HSE06 on r2SCAN geometries run on amorphous Ga-Zn-O with Ga:Zn = 1:5, O atom (bonded to 4 Zn; 2.59 Å from the defect) at interstitial H (charge -1; as H on metal; nearest metals Zn at 1.8 Å, Zn at 1.8 Å, Zn at 2.6 Å, Zn at 2.8 Å and Zn at 2.8 Å) (remark: such values missed their lab check; a learned potential made the glass; usually not the lowest form at this charge) finished: ¹⁷O QCC (C_Q) = -1.92 MHz
HSE06 run on zinc-blende gallium(III) arsenide, oxygen–boron complex (OAs–BGa), charge 0, spin 1/2, about C3v symmetry, nucleus: Ga with 4 As at 2.46 Å, 7.62 Å from the atom with the most spin, mean of 3 alike (remark: this charge is never the stable one; the isotropic part lacks core polarization) finished: smallest-magnitude principal value of the ⁶⁹Ga hyperfine tensor = 23.9 MHz, gallium-69 hyperfine parameter along the principal axis of second-strongest coupling = 24.5 MHz, principal value of A(⁶⁹Ga) with the greatest magnitude = 27.4 MHz
r2SCAN run on Ti on a Hf site at the (110) twin boundary of monoclinic HfO2, in charge state 0, with 1.15 nm² of boundary area per solute atom (remark: not checked against measurements; the cut leaves faces that lie above the crystal's plain ones) finished: Δ(2γ_int) per solute atom in the Rice-Wang model, solute in the as-cleaved position (negative = embrittling) = -0.33 eV, change in the Griffith work of interfacial separation due to the solute (solute left at the site where cleavage finds it) = -0.05 J/m2, solute segregation energy to the free surface of HfO2, substitutional bulk reference, no migration to another surface site after cleavage (negative favours segregation) = -0.69 eV
DD-r2SCAN + one-dimensional multiphonon theory with HSE06 coupling run on rutile SnO2 (space group P42/mnm), S on O's site, net spin 1 μB at charge +1 and 0 μB at charge 0 (remark: one charge is never the lowest (negative U); such values missed their lab check badly, and real capture can be far faster) finished: direct multiphonon-emission cross section for valence-band hole capture at 300 K, q = 0 = 2.6e-16 cm²
r2SCAN run on amorphous Ga-Zn-O with Ga:Zn = 2:1, Ga atom (bonded to 4 O; 3.32 Å from the defect) at an O vacancy with two H 3.4 and 5.8 Å away (charge +2; as one H on metal and a hydroxyl; the missing O was bonded to 2 Ga and 1 Zn; the metals nearest to the vacant site are Ga at 1.7 Å, Ga at 2.0 Å, Zn at 2.2 Å, Ga at 3.3 Å and Zn at 3.4 Å) (remark: such values missed their lab check; a learned potential made the glass; includes a lasting rearrangement of the glass) finished: ⁷¹Ga quadrupolar coupling constant C_Q = 17.5 MHz, quadrupolar asymmetry = 0.34
HSE06 run on bixbyite In2O3 (space group Ia-3), Mg on In's site next to interstitial F, charge -1, spin 1/2, on the In site with 6 O at a mean 2.18 Å, about C1 symmetry, nucleus: Mg with 6 O at 2.01 to 2.20 Å, part of the defect, 2.01 Å from the atom with the most spin (remark: a lower, rearranged state exists; the isotropic part lacks core polarization) finished: smallest-magnitude principal value of the ²⁵Mg hyperfine tensor = 2.59 MHz, ²⁵Mg principal hyperfine coupling constant of intermediate magnitude = 3.66 MHz, principal value of A(²⁵Mg) with the greatest magnitude = 3.71 MHz
harmonic transition-state theory on RPBE//rev-vdW-DF2 run on transfer of H from adsorbed Ir(Me-amd)(CO)2 to the surface, giving Ir(CH3NC(CH3)NCH2)(CO)2* and H*, on Ir(111) carrying 23.6 B per nm², 1.61 nm² cell, Me-amd: N,N'-dimethylacetamidinate (remark: the surface itself rearranges; the layer rearranges into a higher form than its reference, and a lower one may exist; the search may have missed a lower arrangement of the layer; the barrier may be too low, as DFT didn't follow the whole path) finished: log10 of the rate constant of the forward reaction in s⁻¹ at 200 °C = 0.8, log10 of the rate constant of the forward reaction in s⁻¹ at 300 °C = 2.7, log10 of the rate constant of the forward reaction in s⁻¹ at 400 °C = 4.1, log10(k_rev/s⁻¹) at 300 °C, per site at unit coverages = -12.9, log10 of the reactive sticking coefficient at 300 °C = -8.3
r2SCAN+rVV10 run on α-cristobalite SiO2(101) with 4.9 single silanols per nm², gain peak (mostly the antisymmetric Si-O stretch of O bonded to two Si) in the infrared difference spectrum (after less before, reacting groups only, field normal to the surface, 20 cm-1 line width) of the step O-SiMe3* + Si2Cl6 → O-Si(SiCl3)Cl2* + SiMe3Cl (earlier: SiMe3(NMe2) binds at O-H and loses NMe2 as HNMe2; SiCl3 = trichlorosilyl), 1.6 nm² cell (remark: not checked against measurements; the product may have lower forms) finished: IR intensity gained per cell (single-line equivalent at equal height) = 380 km/mol
r2SCAN+rVV10 run on Mo(110), with half a layer of O in threefold hollows (2×1), surface O atom (bonded to 3 Mo, and to Hf of the adsorbate; 0.2 Å above the adsorbate-free surface's top heavy atom) beside intact adsorbed HfCp2Cl2, coverage 0.89 per nm² finished: min. O-Mo bond distance = 2.09 Å, maximum bond distance r_max(O–Mo) = 2.20 Å, O(surface)-Hf(adsorbate) bond distance = 2.15 Å
rev-vdW-DF2 run on CoCp(CO)2 adsorbed on W(110), with half a layer of O in threefold hollows (2×1), coverage 0.88 per nm², intact (remark: at best metastable, as a reacted form is lower in r2SCAN+rVV10) finished: length of the shortest adsorbate-to-surface C-W bond = 2.21 Å
r2SCAN on HSE06 geometries run on BN (space group F-43m), Zn on B's site, charge +1, spin 1, about C3v symmetry, nucleus: Zn with 4 N at 1.79 to 1.83 Å, part of the defect, 1.83 Å from the atom with the most spin (remark: the isotropic part lacks core polarization) finished: ⁶⁷Zn isotropic hyperfine interaction A_iso = -27.9 MHz, ⁶⁷Zn anisotropic hyperfine constant b (A∥ = a + 2b) = -5.74 MHz
ωB97X-D3(BJ) run on gaseous La(vinyl)3⁻, doublet, anion of: trivinyllanthanum finished: ZPE = 3.248 eV
HSE06 ΔSCF on r2SCAN+rVV10 geometries run on MgO(111) after surface hydroxylation, with 13.1 OH/nm² in bridging positions, O atom (bonded to Mo; accepting an H bond from O; one of 2 alike) of intact adsorbed MoO2Cl2, coverage 1.09 × 10¹⁴ cm⁻² (remark: its lab check passed, but had no case like this; a bond of the surface opens; less sure, as electrons probably drifted into a level that the hole pulls down) finished: BE(O 1s) relative to E_vac of the surface prior to adsorption (single-line experimental calibration) = 534.35 eV, binding energy offset of the oxygen 1s photoemission peak from the substrate's own peak = 2.27 eV
HSE06 run on β-Ga2O3 (space group C2/m), As on Ga's site, charge +1, spin 1/2, on the Ga site with 4 O at a mean 1.84 Å, about Cs symmetry, nucleus: Ga with 6 O at 1.92 to 2.11 Å, 3.54 Å from the atom with the most spin, mean of 2 alike (remark: this charge is never the stable one; the isotropic part lacks core polarization) finished: A_iso(⁶⁹Ga) = 52.2 MHz, ⁶⁹Ga anisotropic hyperfine parameter b (A∥ = a + 2b) = 2.18 MHz
optB86b-vdW on r2SCAN geometries run on IrO2 (space group P42/mnm), Zn on O's site, rich limits set by the pure elements or spontaneous vacancies, ignoring other compounds (remark: not checked against measurements) finished: dissolution energy of Zn from bulk Zn (Ir-rich) = 3.01 eV, dissolution energy of Zn from bulk Zn (O-rich) = 4.43 eV
LAK with a full core hole on r2SCAN geometries run on amorphous In-Ga-Zn oxide (In:Ga:Zn = 2:1:3), O atom (neighbours Ga at 1.88 Å (which has 4 O), In at 2.18 Å (5 O), In at 2.25 Å (4 O), In at 2.34 Å (5 O); 2.6 Å from the defect) at an O vacancy (charge 0; the missing O was bonded to 3 In; nearest metals In at 1.9 Å, In at 2.0 Å, In at 2.6 Å, Ga at 2.7 Å and Ga at 3.2 Å), 1 eV broadening, energy scale calibrated to ZnO's measured peak (remark: such values missed their lab check; a learned potential made the glass) finished: photon energy at which the O K-edge absorption cross section first reaches 0.25 Mb = 531.40 eV, O K-edge absorption centroid position in the 528–548 eV window = 538.34 eV, O K-edge XAS peak position (1st of 4 peaks) = 533.2 eV, hν at the 2nd of 4 O K-edge absorption maxima = 536.1 eV, O K-edge XAS peak energy E_peak (3rd of 4) = 539.4 eV, energy position of peak 4 of 4 in the O K-edge X-ray absorption near-edge structure = 545.6 eV
HSE06 (partly with r2SCAN force constants) + T-matrix and Boltzmann transport run on zinc-blende GeSi, rhodium replacing silicon (RhSi), ordered structure, neutral charge state with 1 unpaired electron, defect concentration 1×10²⁰ cm⁻³ (remark: the same calculation in r2SCAN missed its lab check; leaves out scattering by the defect's spin or reorientation; rough, as its electronic state depends on the k-points; the real, disordered material conducts heat much less well) finished: average mass-only phonon-defect scattering rate at 0.5 THz = 0.010 ns⁻¹, average mass-only phonon-defect scattering rate at 1 THz = 0.20 ns⁻¹, average mass-only phonon-defect scattering rate at 1.5 THz = 1.4 ns⁻¹, average mass-only phonon-defect scattering rate at 2 THz = 9.4 ns⁻¹, average mass-only phonon-defect scattering rate at 3 THz = 45 ns⁻¹, average mass-only phonon-defect scattering rate at 4 THz = 21 ns⁻¹
DLPNO-CCSD(T)/CBS//B3LYP-D4 plus ωB97M-V/SMD solvation run on neutral aqueous hydrolysis of Si(OH)F2–OSiH3 (a cluster mimicking SiO2) at the Si–O bond, microsolvated by 4 additional waters, in pure water, associative channel (remark: this method missed its lab check) finished: relative Gibbs energy of intermediate 3 (adduct, 25 °C, separated reactants = 0) = 50.6 kJ mol⁻¹, Gibbs free energy change from the separated reactants to the product complex at 25 °C = 26.6 kJ mol⁻¹
r2SCAN+rVV10 run on individual Al adatom at the Ru(0001) B-step with triangular microfacets (remark: the slab's magnetism may be an artefact) finished: energy change for attachment to the step from the lower terrace, relative to the terrace site = -0.755 eV
PBEsol run on substitutional Si on Ta sites at the (11-21) twin boundary of WC-type TaN, 1 solute atom per 0.66 nm² (remark: not checked against measurements) finished: E_seg,min (from a substitutional site in bulk TaN, negative if bound) = -2.55 eV
LAK on r2SCAN geometries run on amorphous In-Ga oxide (In:Ga = 1:2), 48 Ga atoms, defect-free, quenched sample 8 (remark: such values missed their lab check; a learned potential made the glass) finished: mean absolute ⁷¹Ga NQCC (C_Q) over all Ga nuclei = 16.9 MHz, mean absolute ⁷¹Ga C_Q of the 31 GaO4 sites = 16.2 MHz, mean absolute ⁷¹Ga C_Q of the 15 GaO5 sites = 19.0 MHz
HSE06 on r2SCAN geometries run on amorphous In-Zn oxide (In:Zn = 5:1), O atom (bonded to 3 In and 1 Zn; 3.43 Å from the defect) at an O vacancy holding one H (charge +1; as H on metal; the missing O was bonded to 3 In; nearest metals In at 2.0 Å, In at 2.0 Å, In at 2.2 Å, Zn at 3.3 Å and In at 3.6 Å) (remark: such values missed their lab check; a learned potential made the glass) finished: ¹⁷O QCC (C_Q) = 2.49 MHz
rev-vdW-DF2 run on NiCp(NO) adsorbed on Ni/Si-terminated NiSi(111) precovered with 4.3 I per nm², 1.16 nm² surface supercell (remark: the layer rearranges into a higher form than its reference, and a lower one may exist) finished: longest C-C bond length in the adsorbate = 1.45 Å, d(Ni–N) in the adsorbate = 2.04 Å, d(N–O) in the adsorbate = 1.52 Å
BEEF-vdW on rev-vdW-DF2 geometries run on bare TiC(100), ordered monolayer of the carboxylic acid C5H10O2 (R-COOH → RCOO* + ½ H2, R = butyl), 4.29 molecules per nm², 2 per cell (remark: this kind of calculation missed its lab check; such changes were mostly too negative) finished: ΔΦ = -0.23 eV
HSE06-D3(BJ)//r2SCAN+rVV10 run on (2×1)-reconstructed Si(100) carrying one Cl on every dimer atom, etch step (*Si)SiCl3 + Br(g) → *Si• + SiBrCl3(g) (Br• breaking the last Si-Si back bond; once the site has reacted with 2 Cl2), surface unit cell of 1.18 nm² (remark: this method missed its lab check on barriers; a lower path may exist; includes the strain of a crowded layer; semilocal DFT tends to lower or remove radicals' barriers; without the halogen atom's spin-orbit coupling) finished: transition-state energy relative to the separated reactants = 0.49 eV
LC-ωPBE run on SiO2 on Si0.75Ge0.25(110) with the in-plane lattice parameter of the Si0.75Ge0.25 fixed to that of Si, Si dangling bond (backed by three Si, a centre of the Pb family) near the interface, 0.9 Å into the Si0.75Ge0.25 from interface 1, total charge 0, reaction: Si• + H2S → Si-SH + H (remark: one path at one site in one model; the bonds that change differ from those named; the released atom ends up bonded, not free; not checked against measurements) finished: transition-state energy, ETS, with the bare neutral dangling bond and H2S in the gas phase as the energy zero = 1.50 eV
HISS run on hexagonal gallium(III) nitride, magnesium–lithium complex (MgGa–LiGa), total magnetic moment 1 μB for q = 0 and 2 μB for q = -1, metastable configuration at q = 0 (remark: may be a broken-symmetry spin state; such values missed their lab check) finished: ΔE_rel at q = 0, initial geometry q = -1 = 0.76 eV, Huang-Rhys parameter for charge state 0, from the relaxed geometry of charge state -1 = 18, effective harmonic phonon energy of the q = 0 potential energy curve in the 0/-1 configuration coordinate diagram = 36 meV, ΔE_rel at q = -1, initial geometry q = 0 = 0.90 eV, Huang-Rhys parameter for charge state -1, from the relaxed geometry of charge state 0 = 19, effective harmonic phonon energy of the q = -1 potential energy curve in the 0/-1 configuration coordinate diagram = 45 meV
harmonic transition-state theory on RPBE//rev-vdW-DF2 run on Co(CH2CHCH2)(CO)3* → Co(CH2CHCH2)(CO)2* + CO* on Si-terminated CoSi2(111) with 2.7 N(CH3)2 nm⁻² preadsorbed, 1.49 nm² surface supercell (remark: the path may rise further; only an estimate, as no saddle converged; may be too fast, as any rise to the separated fragments isn't counted; the reactant is unbound in this method, so this means little) finished: log10 of the rate constant of the forward reaction in s⁻¹ at 200 °C = 0.8, log10 of the rate constant of the forward reaction in s⁻¹ at 300 °C = 2.5, log10 of the rate constant of the forward reaction in s⁻¹ at 400 °C = 3.8
DD-RSH-CAM run on tetragonal perovskite BTO, manganese replacing barium (MnBa) (remark: the perfect host is probably unstable at 0 K; a charge may not be stable; the carriers may be the host's own; this method missed its lab check) finished: most positive stable charge state = 2 e
HSE06 run on wurtzite ZnO (space group P63mc), Mg on Zn's site next to Sn on Zn's site, charge +1, spin 1/2, about Cs symmetry, nucleus: O with 1 Sn at 2.03 Å and 3 Zn at 2.04 Å, 2.03 Å from the atom with the most spin (remark: probably depends on the cell's size) finished: a_iso(¹⁷O) = -151 MHz, ¹⁷O dipolar hyperfine coupling T (A∥ = a_iso + 2T) = -10.4 MHz, eQV_zz/h at the ¹⁷O nucleus = -2.58 MHz, η_EFG = 0.02, spin-up minus spin-down electron count in the atom's Voronoi cell = 0.084 electrons, integrated s spin density inside the atomic PAW sphere = 0.016 electrons
PBEsol on HSE06 geometries run on 4H-silicon carbide (space group P63mc, No. 186), sulfur–boron complex (SC–BC), 4H polytype, charge 0, spin 1/2, on the hexagonal site of C and the quasi-cubic site of C, about C1 symmetry, nucleus: C with 4 Si at 1.84 to 1.90 Å, 1.84 Å from the atom with the most spin (remark: probably depends on the cell's size) finished: spin-up minus spin-down electron count in the atom's Voronoi cell = 0.022 electrons
G0W0@ωB97X-D3(BJ)//ωB97X-D3(BJ) run on gaseous MnI(CO)5, name: pentacarbonyliodomanganese (remark: not checked against measurements) finished: ionization energy of occupied level 7, counted from the highest, degenerate levels grouped = 15.4 eV, ionization energy of occupied level 8, counted from the highest, degenerate levels grouped = 16.4 eV, ionization energy of occupied level 9, counted from the highest, degenerate levels grouped = 16.9 eV, ionization energy of occupied level 10, counted from the highest, degenerate levels grouped = 17.1 eV, ionization energy of occupied level 11, counted from the highest, degenerate levels grouped = 17.6 eV, ionization energy of occupied level 12, counted from the highest, degenerate levels grouped = 19.5 eV